Calculated properties

When Ca2MgPd2 (Immm) is calculated with r²SCAN, the mean atomic volume is 23 A^3/atom. We ran r2SCAN+U on AlMoO2(OH)2 (P21) and found that its shear modulus is 99 GPa and its Young's modulus of elasticity is 245 GPa. When Hf3Ti4GeO16 (#13) is calculated with r²SCAN, the shear modulus is 82 GPa and the Young's modulus of elasticity is 214 GPa. When CsRbTlAsTe3 (#198) (temperature: 300) is calculated with Boltzmann equation in r2SCAN+rVV10, the mean κ_lat at room temperature obtained by solving the phonon Boltzmann equation with r2SCAN force constants is 0.22 W/m-K, the r2SCAN BTE phonon thermal conductivity κph in the direction of poorest heat conduction at room temperature is 0.22 W/m-K, the lattice thermal conductivity anisotropy ratio κ_max/κ_min at room temperature (BTE, r2SCAN) is 1.00, the r2SCAN+vdW average phonon linewidth-to-frequency ratio at room temperature is 6.2 % and the wave-like tunneling fraction of the lattice thermal conductivity at room temperature from r2SCAN with van der Waals corrections is 52 %. We ran r2SCANh on InGa4Al5Sb8As2 (#3) and found that its calculated band gap including spin-orbit coupling is 1.40 eV, its density is 4.88 g/cm^3 and its ΔE vs. competing phases is 36 meV atom⁻¹. We ran r²SCAN on HfAl2 (Fd-3m) and found that its magnetic moment per atom is 0.0 μB per atom. When Sr3PbTe4 (#166) is calculated with r2SCAN+rVV10, the B0 is 38 GPa. We ran DD-r2SCANH with spin-orbit coupling on ZnMoO4 (#82) and found that its energy by which the lowest direct gap exceeds the band gap with the DD-r2SCANH functional is 0.00 eV. When HfSnS3 (Cmc21) is calculated with r2SCAN+rVV10, the ΔEf is -1.3 eV per atom. When CsMoBr4 (#14) is calculated with r²SCAN, the mean atomic volume is 35 A^3/atom. When monoclinic ZnAs2(100) is calculated with r²SCAN, the ionisation energy is 4.5 eV. When AsP (Pnma) (carriers: electrons, per-atom: 0.1) is calculated with r²SCAN, the Tc at 0.1 e/atom electron doping (r2SCAN) is 4.6 K, the superconducting Tc from an anisotropic r2SCAN calculation with 0.1 extra electrons/atom is 4.6 K, the λ (r2SCAN, electron doping of 0.1 e/atom) is 0.64 and the ω_log (r2SCAN, electron doping of 0.1 e/atom) is 16.2 meV.